VZrSb (I4/mmm) by DFT-LDA -> cell volume per atom 18.5 A^3/atom
Y6CP2S3 (C2/m) by DFT (PBEsol) -> cell volume per atom 20.3 A^3/atom
LiPt3Sr2As4 (P-4m2) by r2SCAN+SOC -> density of states within about 0.2 eV of the Fermi energy 0.374 states/eV per atom
PdBaS3 (P63/mmc) by PBE0 -> calculated lowest direct bandgap 1.787 eV